{"compound": "amorphous hydrogenated silicon carbonitride (a-SiCN:H) containing 39 at.% hydrogen (Si36N22C28H54 model)", "system": "reaction Si-C + H2O → Si-OH + H-C of one molecule with one Si-C bond, molecule alongside but not yet reacted, at one 1.92 Å bond between the attacked Si (bonded to 2 N, 2 C) and the leaving C (bonded to 1 H, 3 Si, at 93°, 102° and 146° to the bond), selected for its low transition state", "method": "r²SCAN+rVV10", "remark": "the glass is a bond-switching model", "Bader charge on Si at the site of attack [e]": 2.87, "QTAIM charge of the leaving C atom [e]": -2.11, "atoms-in-molecules (AIM) net charge of the molecule's oxygen [e]": -1.24, "QTAIM charge of the transferred H atom [e]": 0.61}